DFT results

Compound	Space group	Case	Theory	Result	expt.
PdZn<sub>7</sub>	No. 225	-	GGA-PBEsol	lowest ω<sub>opt</sub>(Γ) (< 0 if imaginary) 98.56 1/cm; λ<sub>ep</sub> 0.310; electron MFP at room temperature 18.47 nm	-
TaPtGe	No. 11	-	r2SCAN meta-GGA	lowest ω<sub>opt</sub>(Γ) (< 0 if imaginary) 65.03 1/cm	-
Bi-I	-	-	PET-OMat-S (machine-learned potential)	lowest ω<sub>opt</sub>(Γ) (< 0 if imaginary) 78.04 1/cm	-
MgZrIrTl	F-43m	-	r2SCAN meta-GGA	lowest ω<sub>opt</sub>(Γ) (< 0 if imaginary) 116.0 1/cm	-
Sn<sub>3</sub>Si<sub>7</sub>	No. 44	-	GGA-PBEsol	lowest ω<sub>opt</sub>(Γ) (< 0 if imaginary) 39.15 1/cm	-
rhombohedral KZn₂BO₃Cl₂	R32, rhombohedral	(0001)-plane biaxial strain: +1.5%	r2SCAN meta-GGA	lowest ω<sub>opt</sub>(Γ) (< 0 if imaginary) 45.49 1/cm	-
CuInTe<sub>2</sub>	No. 160	-	r2SCAN meta-GGA	lowest ω<sub>opt</sub>(Γ) (< 0 if imaginary) 33.25 1/cm; lattice thermal conductivity at room temperature, averaged over x, y and z 5.206 W m⁻¹ K⁻¹; phonon thermal conductivity perpendicular to the c-axis at room temperature 6.141 W m⁻¹ K⁻¹; κ<sub>ph</sub> ∥ c at room temperature 3.336 W m⁻¹ K⁻¹; directionally averaged lattice thermal conductivity at room temperature without isotope scattering 5.250 W m⁻¹ K⁻¹	CuInTe2 (chalcopyrite, I-42d): thermal conductivity 4.9 W/(m K) (300 K)
NaYSeTe	No. 24	under biaxial strain of +0.8% in the (001) plane	GGA-PBEsol	lowest ω<sub>opt</sub>(Γ) (< 0 if imaginary) 49.10 1/cm; one-third of the trace of the high-frequency dielectric tensor 6.330; directionally averaged long-wavelength refractive index 2.516	-
Hg2Cd2Se3Te	Pm	-0.75% biaxial strain in the (100) plane	Stillinger-Weber (force field)	lowest ω<sub>opt</sub>(Γ) (< 0 if imaginary) 51.19 1/cm	-
Li<sub>2</sub>BaCaAs<sub>2</sub>	No. 164	lattice fixed to that of Li<sub>2</sub>BaCaP<sub>2</sub>	GGA-PBEsol	lowest ω<sub>opt</sub>(Γ) (< 0 if imaginary) 82.48 1/cm	-
MgZn4Se4Te	Cm	-	r2SCAN meta-GGA	lowest ω<sub>opt</sub>(Γ) (< 0 if imaginary) 54.22 1/cm; one-third of the trace of the high-frequency dielectric tensor 6.196; directionally averaged long-wavelength refractive index 2.489	-
Cd<sub>2</sub>Sn<sub>2</sub>AsP<sub>3</sub>	No. 5	-	HSE06 hybrid DFT	lowest ω<sub>opt</sub>(Γ) (< 0 if imaginary) 57.59 1/cm	-
SnSi<sub>3</sub>Ge<sub>6</sub>	No. 8	under +1.12% shear between [010] and [100]	GGA-PBEsol	lowest ω<sub>opt</sub>(Γ) (< 0 if imaginary) 62.20 1/cm	-
MnPt<sub>5</sub>	No. 65	-	GGA-PBEsol	lowest ω<sub>opt</sub>(Γ) (< 0 if imaginary) 98.36 1/cm	-
Sn<sub>6</sub>SiC	No. 156	under biaxial strain of +0.75% in the (0001) plane	GFN1-xTB (tight binding)	lowest ω<sub>opt</sub>(Γ) (< 0 if imaginary) -34.15 1/cm	-
KInTe<sub>2</sub>	No. 140	-	GGA-PBEsol	lowest ω<sub>opt</sub>(Γ) (< 0 if imaginary) 45.70 1/cm; lattice thermal conductivity at room temperature, averaged over x, y and z 1.316 W m⁻¹ K⁻¹; phonon thermal conductivity perpendicular to the c-axis at room temperature 0.761 W m⁻¹ K⁻¹; κ<sub>ph</sub> ∥ c at room temperature 2.424 W m⁻¹ K⁻¹; directionally averaged lattice thermal conductivity at room temperature without isotope scattering 1.325 W m⁻¹ K⁻¹	-
LiH<sub>4</sub>WNS<sub>4</sub>	No. 82	-	optPBE-vdW	lowest ω<sub>opt</sub>(Γ) (< 0 if imaginary) -173.3 1/cm	-
WNbRuNi	No. 47	-	HSE06 hybrid DFT	lowest ω<sub>opt</sub>(Γ) (< 0 if imaginary) 106.7 1/cm	-
Ta<sub>3</sub>CrMo<sub>2</sub>	No. 123	-	GGA-PBEsol	lowest ω<sub>opt</sub>(Γ) (< 0 if imaginary) 67.74 1/cm	-
Y<sub>6</sub>MoO<sub>12</sub>	No. 148	under +4.5% shear between [11-20] and [1-100]	GGA-PBEsol	lowest ω<sub>opt</sub>(Γ) (< 0 if imaginary) 104.0 1/cm; one-third of the trace of the high-frequency dielectric tensor 4.919; directionally averaged long-wavelength refractive index 2.218	-
In3Al2P3As2	Imm2	-	MACE-MPA-0 (machine-learned potential)	lowest ω<sub>opt</sub>(Γ) (< 0 if imaginary) 51.21 1/cm	-
YCd<sub>2</sub>PO<sub>6</sub>	No. 148	-	GGA-PBEsol	lowest ω<sub>opt</sub>(Γ) (< 0 if imaginary) 63.38 1/cm; one-third of the trace of the high-frequency dielectric tensor 4.770; directionally averaged long-wavelength refractive index 2.184; Δn (n<sub>e</sub> − n<sub>o</sub>) -0.062	-
Mo<sub>3</sub>S<sub>2</sub>SeTe<sub>3</sub>	No. 8	at 4 GPa	r²SCAN+D3(BJ)	lowest ω<sub>opt</sub>(Γ) (< 0 if imaginary) 84.57 1/cm	-
Ba<sub>2</sub>TlSbO<sub>6</sub>	No. 87	-	SevenNet-0 (machine-learned potential)	lowest ω<sub>opt</sub>(Γ) (< 0 if imaginary) 44.51 1/cm	-